Computed values

When Zn on Ga's site next to interstitial H in beta-Ga2O3 in C2/m (charge +1, spin 1/2, on the Ga site with 4 O at a mean 1.84 Å, about C1 symmetry, nucleus: O with 2 Ga at 1.91 to 2.04 Å and 1 Zn at 2.01 Å, with the most spin) is calculated with HSE, the isotropic ¹⁷O HFCC is -67.3 MHz, the A_dip(¹⁷O) (A∥ = A_iso + 2A_dip) is -114 MHz, the ¹⁷O quadrupole coupling constant is -10.1 MHz, the η is 0.29, the local spin population from Voronoi analysis is 0.737 electrons and the s-orbital spin population in the atom's PAW sphere is 0.014 electrons.

When a gain peak (mostly the antisymmetric deformation of CH3 bonded to N) in the infrared difference spectrum (after less before, reacting groups only, field normal to the surface, 20 cm-1 line width) of the step O-H* + Hf(NMe2)4 → O-Hf(NMe2)3* + HNMe2 on MgO(111) covered with bridging OH at 13.1 per square nanometre (0.9 nm² surface cell) is calculated with r2SCAN+rVV10 (remark: such values missed their lab check in r2SCAN+rVV10; the product may have lower forms), the harm. freq. is 1507 cm⁻¹.

We ran ωB97M-V/SMD//B3LYP-D4 with 12 explicit outer waters and a learned potential's vibrations on the aqueous conversion of [AsO(C2H3O2)2(OH)2]⁻ (trigonal bipyramidal, singlet, ligand bound by 2 carboxyl O) to [As(C2H3O2)2(OH)4]⁻ (octahedral, singlet, ligand bound by 2 carboxyl O) (balanced by liquid water; ligand, in any protonation state: acetate) (remark: not checked against measurements; unsure by about 10 kJ/mol) and found that its change in standard Gibbs free energy at 25 °C is 5.0 kJ/mol.

When H migration by the interstitial mechanism in TiTaN2 in I41/amd (no tunneling, in the fastest direction, within the (001) plane) is calculated with r2SCAN + harmonic transition-state theory (remark: not checked against measurements; the real crystal is probably full of vacancies, unlike this ideal one; most of the impurity would be trapped at vacancies, so a measured diffusivity would be lower), the log10 of the diffusion coefficient in m²/s at 100 °C is -16.3, the log10 of the diffusion coefficient in m²/s at 400 °C is -12.0, the log10 of the diffusion coefficient in m²/s at 800 °C is -9.9, the diffusion activation energy Q (from the slope of the Arrhenius plot at 400 °C) is 0.72 eV and the log₁₀[D₀/(m² s⁻¹)] at 400 °C is -6.6.

When a hydrogen interstitial defect paired with a boron atom occupying a gallium lattice site in zinc-blende GaAs in F-43m (charge +1, Cs symmetry, local vibrational mode: the 2nd highest of 6, shared by the defect's B and H) is calculated with HSE06 at r2SCAN's lattice (remark: the structure may be metastable in r2SCAN), the harmonic frequency calculated in the 64-atom host supercell with one k-point is 638 cm⁻¹.

When *SiCl₂I₂ → *SiClI₂ + *Cl on the Co/Si-terminated CoSi₂(110) facet is calculated with optB88-vdW//rev-vdW-DF2 (remark: the same calculation in rev-vdW-DF2 missed its lab check), the transition-state energy relative to the adsorbed reactant is 0.57 eV and the transition-state level on the energy profile, with the gas-phase reactant as zero is -0.51 eV.

When a near-interface V_Si at SiO₂/4H-SiC(11-20) (on the 4H-SiC side, 3.8 Å from interface 1, site with 4 C nearest neighbors) is calculated with r²SCAN (remark: one site in one model; one charge is only metastable; the same calculation in HSE06 missed its lab check), the thermodynamic transition level ε(-3/-4) relative to the 4H-SiC valence band maximum is 3.03 eV.

We ran HSE on a lithium atom occupying a gallium lattice site paired with an arsenic atom occupying a nitrogen lattice site in wurtzite GaN in P6₃mc (charge +1, spin 1/2, about C1 symmetry, nucleus: Ga with 4 N at 1.93 to 1.97 Å and 1 Li at 2.58 Å, 4.12 Å from the atom with the most spin) (remark: a lower, rearranged state exists) and found that its ⁶⁹Ga quadrupolar coupling constant CQ is 7.81 MHz, its η is 0.65, its local spin population from Voronoi analysis is 0.002 electrons, its s-orbital spin population in the atom's PAW sphere is -0.001 electrons, its atomic p spin population ρp (PAW sphere) is 0.001 electrons and its integrated d spin density inside the atomic PAW sphere is 0.003 electrons.